First-principles data

## reaction Rh(CH2CHCH2)3* + H* → Rh(CH2CHCH2)2* + CH3CHCH2* on Rh(211) precovered with 11.2 H per nm², lateral cell area: 1.78 nm²
rev-vdW-DF2 results
remark: a lower path, on which other bonds change too, may exist; the barrier may be too low, as DFT didn't follow the whole path
Rh-C separation at the saddle point for the dissociating bond: 2.32 angstrom
r(C···H) of the newly forming bond in the transition structure: 1.59 angstrom
rigid-slab imaginary frequency at the first-order saddle point, given as a positive number: 887 1/cm
net QTAIM charge on the adsorbate in the transition state: -0.02 e
zero-point energy contribution to the forward activation barrier: -0.07 eV